Computed values

H6KNaRbRh (P3m1) by HSE06 => computed energy gap 4.5 eV
YTaSbO (P4/nmm) by r2SCAN => computed energy gap 0.0 eV
Cd2S4Si (I-42m) by r2SCAN => computed energy gap 2.6 eV
GaZr2 (I4/mmm) by N12 => computed energy gap 0.0 eV; vs observed: GaZr2 (C16, I4/mcm): band gap = 0 eV (a metal, no gap)